First-principles data

Crystal & Symmetry & System & Theory & Remark & Result \\
\hline
amorphous indium gallium zinc oxide with an atomic ratio of In:Ga:Zn = 1:3:2 & - & O atom (neighbours Ga at 1.89 Å (which has 3 O), Ga at 1.91 Å (4 O), In at 2.18 Å (6 O), Zn at 2.45 Å (5 O); 3.21 Å from the defect) at an O vacancy holding one H (charge 0; as H on metal; the missing O was bonded to 3 Ga; nearest metals Ga at 1.9 Å, Ga at 1.9 Å, Ga at 2.0 Å, Ga at 3.3 Å and Ga at 3.3 Å) & DFT-r2SCAN & a learned potential made the glass; it may ionize in a larger cell; this form is never the stable one in HSE06 & s contribution to the local spin moment in the PAW sphere 0.010 electrons; on-site p spin magnetisation within the PAW radius 0.052 electrons \\
tetragonal (P42/nmc) HfO2 with Gd on 6.25% of the cation sites and compensating vacancies on 1.56% of the O sites & - & clamped to the polar phase's (111) plane at -2% biaxial strain, in its own lowest orientation, one quasi-random Hf30Gd2O63 cell & r²SCAN+rVV10 & not checked against measurements; the tetragonal cell is distorted, and is tetragonal only on average & mean electronic dielectric constant 4.64 \\
gaseous NbI5 & - & name: niobium pentaiodide & B2GP-PLYP-D3(BJ)//ωB97X-D3(BJ) & not checked against measurements; probably a little low, as the bonds to iodine come out too short & EA_v 2.89 eV; anion vertical detachment energy 3.06 eV \\
amorphous SiO$_2$ with 4.1 OH per 100 Å² of surface & - & reaction O-H* + Hf(NEtMe)4 → O-Hf(NEtMe)3* + HNEtMe (Hf(NEtMe)4 = tetrakis(ethylmethylamido)hafnium) at a full inhibitor layer of bis(dimethylamino)dimethylsilane (bound by SiMe2(NMe2)2 + H* → SiC4H12N* + C2H7N; 2.1 per nm²), less one molecule per cell,, surface cell area 1.45 nm² & r²SCAN+rVV10 & not checked against measurements; one patch of a glass that a learned potential made; the reference layer relaxed to a lower form; the slab has a lower form & apparent activation energy relative to the separated reactants -0.64 eV; activation barrier from the adsorbed state 0.25 eV; E(adsorbed products) − E(separated reactants) -1.95 eV; overall reaction energy, separated reactants to separated products -1.36 eV \\
SiO2 on Si0.75Ge0.25(001) strained to Si & - & Si atom (bonded to 3 O at 1.63 to 1.65 Å and 1 Si at 2.41 Å; 1.5 Å from the defect's centre; 1.3 Å into the amorphous SiO2 from the interface) at an O vacancy (charge 0; 2.7 Å into the amorphous SiO2 from the interface) in a stack & r²SCAN ΔSCF on HSE06 geometries & atoms' shifts narrowly missed their lab check; one small model of the interface; the alloy is an ordered stand-in; the frozen core made Si's shifts 12% too large in test molecules; includes this model's interface dipole & ΔE$_B$(Si 2p) with respect to the mean E$_B$ inside the Si$_{0.75}$Ge$_{0.25}$ without the defect 3.18 eV \\
Li + Y system (two neutral atoms in free space) & - & lowest-energy state found, with respect to the isolated atoms & scalar-relativistic LDA & not checked against measurements & interaction energy at a separation of 0.35 Å 749.1 eV; interaction energy at a separation of 0.4 Å 544.5 eV; interaction energy at a separation of 0.45 Å 400.2 eV; interaction energy at a separation of 0.5 Å 298.6 eV; interaction energy at a separation of 0.6 Å 174.9 eV; interaction energy at a separation of 0.7 Å 109.2 eV \\
SiHI3 adsorbed on Si-terminated tetragonal WSi2(112) & - & - & optB88-vdW//rev-vdW-DF2 & the same calculation in rev-vdW-DF2 missed its lab check on binding energies; a pose with a barely broken bond is lower; some starts fell apart, so it may be short-lived & harmonic Gibbs free energy of adsorption at 10 Pa and 200 °C 0.51 eV; harmonic Gibbs free energy of adsorption at 10 Pa and 300 °C 0.77 eV; harmonic Gibbs free energy of adsorption at 10 Pa and 400 °C 1.04 eV \\
the reaction CH3C(CH3)NC(CH3)(O)O* → CH3C(CH3)NC(CH3)O* + O* on Cu(111) & - & - & harmonic transition-state theory on r²SCAN+rVV10//rev-vdW-DF2 & the same calculation in rev-vdW-DF2 missed its lab check on barriers & 200 °C forward rate constant, log10(k/s⁻¹) 9.7; 300 °C forward rate constant, log10(k/s⁻¹) 10.3; 400 °C forward rate constant, log10(k/s⁻¹) 10.7; log10(k$_{rev}$/s⁻¹) at 300 °C, per site at unit coverages 9.1 \\
aluminum antimonide (AlSb) & - & Ga at the Al position, zero net charge & DFT-r2SCAN & - & off-center displacement of Ga 0.00 Å \\
the gas-phase dissociation CHF2CHF → CHF2CH + F & - & parent molecule: 1,2,2-trifluoroethyl radical & B2GP-PLYP-D3(BJ)//ωB97X-D3(BJ) & not checked against measurements & ΔE$_{diss}$(0 K) 5.13 eV \\
melt-quenched Mo$_2$O$_5$ interlayer about 4 Å thick between bcc Mo(110) electrodes & - & lowest total energy among 3 small samples, stack order bottom → top, close-packed rows aligned parallel & r²SCAN + Landauer transport & this method missed its lab check on sharp joins of pure metals; a learned potential made the glass; the film has reacted with the leads & specific resistance (resistance × area) 3.15 fΩ m²; 1 − T̄ (T̄ = mean electron transmission probability) 78.5 %; G/A (Landauer) 0.2492 ×10¹⁵ S/m² \\
hydroxylated monoclinic HfO2(-111), with 2.3 terminal OH and 2.3 bridging OH per nm² & - & band of the antisymmetric C-H stretch of CH3 bonded to C (2 modes per cell) at the reacting site after the step O-H* + ZnEt2 → O-ZnEt* + C2H6, 1.3 nm² cell & r²SCAN+rVV10 & not checked against measurements; the product may have lower forms & infrared intensity I$_⊥$ (per cell, field perpendicular to the surface plane) 35 km/mol \\
CH$_3$C(O)CHC(CH$_2$)O detachment on Co/Si-terminated CoSi(100) (Co(CH$_3$C(O)CHC(CH$_2$)O)(acac) → Co(acac) + CH$_3$C(O)CHC(CH$_2$)O, all species adsorbed) & - & acac: acetylacetonate & rev-vdW-DF2 & DFT didn't follow the whole path & cobalt-oxygen distance in the activated complex (bond being broken) 2.05 Å; abs(ν$_{imag}$) at the TS, rigid slab 136 cm⁻¹; net charge on the adsorbate at the saddle point (Bader partitioning) -1.48 e; ZPE correction to the forward barrier -0.07 eV \\
β-Si$_3$N$_4$(0001) with surface densities of 6.0 nm⁻² OH and 6.0 nm⁻² NH, following replacement of 6.0 nm⁻² OH with Cl & - & 1.50 nm² supercell & r²SCAN+rVV10 & the starting surface has a lower form & highest occupied state of the slab's upper half relative to the vacuum level -6.45 eV; conduction band minimum of the slab's upper half relative to vacuum -1.09 eV \\
CH$_2$NH$_2$* → CH$_2$* + NH$_2$* on the Mo/N-terminated β-Mo$_2$N(001) surface & - & - & harmonic transition-state theory on optB88-vdW//rev-vdW-DF2 & the same calculation in rev-vdW-DF2 missed its lab check on barriers; the program warned about an electronic state & 200 °C forward rate constant, log10(k/s⁻¹) 1.7; 300 °C forward rate constant, log10(k/s⁻¹) 3.7; 400 °C forward rate constant, log10(k/s⁻¹) 5.1; log10(k$_{rev}$/s⁻¹) at 300 °C, per site at unit coverages -2.0 \\
gallium nitride (GaN) & - & W at an interstitial site, spin-polarized, total moment 1 μB at charge state +3 and 2 μB at charge state +2, not the lowest-energy structure but a metastable one at charge state +2 & DFT-r2SCAN & - & mass-weighted displacement ΔQ between charge states +3 and +2 3.71 amu^½ Å; max. atomic displacement, +3/+2 0.21 Å \\
Cl + Pb system (two neutral atoms in free space) & - & lowest-energy state found, with respect to the isolated atoms & scalar-relativistic LDA & not checked against measurements & interaction energy at a separation of 0.7 Å 670.6 eV; interaction energy at a separation of 0.8 Å 406.0 eV; interaction energy at a separation of 0.9 Å 253.4 eV \\
silicon (Si) & Fd$\bar{3}$m & ordered alloy with germanium at a site fraction x = 1/16 on the silicon sublattice, neutral Si$_{15}$Ge supercell, space group F$\bar{4}$3m, uniaxial tension along [111], all other stress components relaxed & RPBE & - & true stress at 15% tensile strain 17.4 GPa; true stress at 17.5% tensile strain 17.8 GPa; true stress at 20% tensile strain 17.6 GPa; true stress at 22.5% tensile strain 16.5 GPa \\
boron-doped wurtzite AlN, 16.7% of cation sites, column-ordered along the c direction & - & stress-free conditions, Al$_{40}$B$_8$N$_{48}$ computational cell, concerted polarization reversal of the whole cell via the layered hexagonal geometry & DFT-r2SCAN & - & ferroelectric polarization P$_s$ along c, half of the total reversal 2P_s 140.9 μC/cm² \\
H at an O vacancy site in amorphous In Zn oxide with In and Zn in the atomic ratio 5:1 & - & E$_F$ at the CBM, chemical potentials referenced to ½O$_2$ and ½H$_2$ & DFT-r2SCAN & a learned potential made the glass; not checked against measurements & SD of E$_{form}$ over sites (charge state +1) 0.31 eV \\
CH$_3$CHOH adsorbed on a (0001) ruthenium surface already carrying 1.9 ethylcyclopentadienyl ligands per square nanometer & - & supercell area of 1.59 nm² & rev-vdW-DF2 & this method missed its lab check on clean surfaces & formation energy E$_f$ with respect to gaseous CH$_4$, H$_2$O and H$_2$ 1.41 eV \\
a-InZnO (In:Zn = 1:2) & - & Zn atom (neighbours O at 1.95, 1.97, 2.02 and 2.03 Å; H at 1.68 Å; nearest metal Zn at 2.84 Å; 1.68 Å from the defect) at interstitial H (charge 0; as H on metal; nearest metals Zn at 1.7 Å, In at 2.4 Å, Zn at 2.8 Å, In at 2.9 Å and Zn at 3.1 Å) & LAK on r²SCAN geometries & a learned potential made the glass; the structure isn't a minimum in HSE06; the isotropic part lacks core polarization; this form is never the stable one in HSE06 & a$_{iso}$(⁶⁷Zn) -67.4 MHz; smallest-magnitude principal component of the zinc-67 hyperfine interaction -42.4 MHz; ⁶⁷Zn HFC tensor principal value of intermediate magnitude -69.2 MHz; ⁶⁷Zn hyperfine coupling A$_{zz}$ (largest-magnitude principal value) -90.7 MHz \\
clean Si(001) 2×1 & - & reaction GeH4(g) → GeH3* + H* (dissociative adsorption; GeH3 goes to the Ga atom and H to the Si atom) at the two atoms of one dimer (bare Si and bare Ga), 2.36 nm² supercell & rev-vdW-DF2//r²SCAN+rVV10 & r2SCAN+rVV10 missed its lab check on barriers & activation energy from the adsorbed state 0.50 eV; TS energy vs. separated reactants 0.15 eV; E$_a$,rev 1.64 eV; maximum uphill energy along the reaction pathway, from any state to any later one 0.50 eV \\
a-MoO$_3$ surface (4.1 OH nm⁻²) representing the native oxide of molybdenum & - & reaction O-H* + Hf(OiPr)4 → O-Hf(OiPr)3* + iPrOH (Hf(OiPr)4 = tetraisopropoxohafnium), 1.46 nm² slab cell, gas phase at 10 Pa & transition-state theory on HSE06-D3(BJ)//r²SCAN+rVV10 & r2SCAN+rVV10 missed its lab check on sticking probabilities; an upper limit; includes a rearrangement of the surface; no saddle was found; one patch of a glass that a learned potential made; with estimated vibrations & lg(r$_{net}$ / s⁻¹) per site, competing pathways excluded, T = 150 °C 4.1; lg(r$_{net}$ / s⁻¹) per site, competing pathways excluded, T = 250 °C 4.1; lg(r$_{net}$ / s⁻¹) per site, competing pathways excluded, T = 350 °C 4.0; lg(r$_{net}$ / s⁻¹) per site, competing pathways excluded, T = 450 °C 3.7 \\